DFT results

rock-salt indium mononitride / DFT-r2SCAN / computed direct band gap 1.249 eV; vs measured: InN (P63mc): band gap 0.7 eV (300 K, direct)
SnSe₂ (stannic selenide), nanosheet / PBE0@PBE / computed direct band gap 2.492 eV
SiGe [P3m1, No. 156], uniaxial strain ε = +3.6% along [11-20] / DFT-PBE (remark: doubtful: the gap is so narrow that the bands may be crossed or inverted) / computed direct band gap 0.022 eV
VAlC₂ [P6₃mc, No. 186] / PBE0 / computed direct band gap 2.137 eV